Simulation summary

Calculations on the initial uptake of MoOCl4 after the inhibitor pyridine (100 Pa; a layer with a one-molecule gap in each cell wherever it stays) on bare TiN(100) surface versus an amorphous SiO2 surface with 4.1 OH per nm² (at 10 Pa precursor) with transition-state theory on optB88-vdW//r2SCAN+rVV10 (no better than guessing on published processes) (remark: r2SCAN+rVV10 missed its lab check on sticking probabilities; first steps on ideal surfaces, not a film's selectivity; one patch of a glass that a learned potential made; the limits are for a further step that takes 1 s or no time; the slab has a lower form; this approach missed its lab check on selectivity; uptake on TiN(100) may be too high) yield a lower limit of log10 of the uptake rate on TiN(100) over that on SiO2 (550 °C) of -1.8 and a upper limit of log10 of the uptake rate on TiN(100) over that on SiO2 (550 °C) of 2.4.